First-principles data

* H_i point defect near the interface of a-La2O3 on a-SiO2, z = 2.4 Å into a-SiO2 (z = 0 at interface 1), nearest bonded atoms 1 O at q = +1 and 1 Si at q = -1: HSE06 (remark: one site in one model; a metastable level; includes a wider rearrangement of the stack; not converged with the cell's size; this method missed its lab check; includes rebonding) vertical trap level E_T − E_V(a-La2O3) for charge 0 → -1 4.13 eV, relaxation energy after the vertical transition from charge 0 to -1 2.51 eV, configuration coordinate displacement ΔQ for the 0/-1 transition 14.8 amu^½ Å